Calculated properties

Within r²SCAN, orthorhombic Cu2GaLa2 in Immm, no. 71 is found to have a real dielectric function ε1(633 nm) of -7.4 and an optical dielectric constant (imaginary part, 633 nm) of 22. monoclinic C12H14CdCl2N2 in P21/c, no. 14 was studied in r2SCAN+rVV10, where its elastic stiffness constant C11 equals 25.8 GPa, its elastic stiffness constant C12 equals 3.2 GPa, its elastic stiffness constant C13 equals 10.9 GPa, its elastic stiffness constant C22 equals 40.9 GPa, its elastic stiffness constant C23 equals 8.9 GPa and its elastic stiffness constant C33 equals 19.1 GPa. YMg7Ag5 in Imm2 was studied in r²SCAN, where its CIE 1976 lightness equals 86, its CIELAB red-green coordinate a* equals 2, its color parameter b* equals 10 and its chroma C* equals 10. Within r2SCAN+rVV10, orthorhombic ordered Hg0.25Cd0.75S in Pmn21, no. 31 is found to have an electron effective mass for density of states calculations of 0.13 m0, an electron effective density of states (Nc) at 300 K of 1.2e+18 cm⁻³, an energy separation to the next conduction band of 1.40 eV, a mh of 1.1 m0, a valence-band density-of-states effective mass of 1.7 m0 and an effective density of states in the valence band at 300 K of 5.4e+19 cm⁻³. Within r²SCAN, orthorhombic CeMnSi2 in Cmcm, no. 63 is found to have a Vzz at the Mn nucleus of -1.24 ×10²¹ V/m², an EFG asymmetry parameter η at the Mn site of 0.26, an unsigned quadrupole coupling constant (QCC) of Mn of 9.87 MHz and a highest-frequency Mn NQR line of 2.92 MHz. trigonal AgPt2 in P-3m1, no. 164 was studied in r²SCAN, where its elastic stiffness constant C11 equals 356 GPa, its elastic stiffness constant C12 equals 161 GPa, its elastic stiffness constant C13 equals 141 GPa, its elastic stiffness constant C33 equals 285 GPa, its elastic stiffness constant C44 equals 31.9 GPa and its elastic stiffness constant C14 equals -12.4 GPa. LaHS in P63/mmc was studied in r2SCAN shifted to the HSE06 gap, where its absorption threshold for vertical transitions at α = 1 μm⁻¹ equals 3.59 eV, its calculated absorption onset relative to the band gap equals 0.45 eV, its absorption threshold for vertical transitions at α = 10 μm⁻¹ equals 3.90 eV, its linear absorption coefficient (direct transitions, 589 nm) equals 0.00 per μm and its maximum theoretical PV efficiency for a 0.5-micrometer-thick absorber (direct absorption only) equals 0.9 %. hexagonal As2La2Rh in P63/mmc, no. 194 was studied in r2SCAN+rVV10, where its Bader partial charge averaged over La sites equals 1.64 e, its Bader partial charge averaged over Rh sites equals -0.74 e and its Bader partial charge averaged over As sites equals -1.26 e. Within r2SCAN+rVV10, monoclinic As2GeTe3Y6 in C2/m, no. 12 is found to have a calculated energy band gap of 0.00 eV. Y4InC2S in P-6m2 was studied in r²SCAN, where its λ_dip (reflectance) equals 410 nm and its dip reflectivity R_dip equals 25 %. Within r²SCAN, tetragonal Au2Mg3Sc2Zn in P-4m2, no. 115 (remark: metallic, and in good metals electrons carry most of the heat) is found to have a Pugh's ratio B/G of 2.09, a longitudinal sound velocity of 4.35 km s⁻¹, a shear-wave speed cs of 2.35 km s⁻¹, a mean sound velocity vm of 2.62 km s⁻¹, a Debye temperature θD of 295 K and a κL,min of 0.72 W m-1 K-1. MgCo4Ga11 in P2/m was studied in r²SCAN, where its CIE 1976 lightness equals 75, its CIELAB red-green coordinate a* equals 0.00, its color parameter b* equals -1 and its chroma C* equals 1.